First-principles data

crystal; symmetry; system; method; remark; isotropic hyperfine parameter a for ²⁷Al [MHz]; ²⁷Al anisotropic hyperfine constant b (A∥ = a + 2b) [MHz]
α-Al₂O₃; R3̄c, rhombohedral; C replacing Al (C_Al), charge 0, spin 1/2, about C3 symmetry, nucleus: Al with 6 O at 1.83 to 2.12 Å, 3.17 Å from the atom with the most spin, mean of 3 alike; HSE06; the isotropic part lacks core polarization; 13.7; 1.45